Task: estimate the rev-vdW-DF2 result for HCHO* → CH₂* + O* on Mo(110) already carrying 2.9 × 10¹⁴ (CH₃)₃CN/cm² (slab cell with a surface area of 1.75 nm²).
Answer: C-O distance in the transition state (breaking bond) 1.89 Å, magnitude of the transition state's imaginary frequency (rigid slab) 503 cm-1, net Bader charge on the adsorbate in the transition state -1.29 e and zero-point correction to the forward barrier -0.06 eV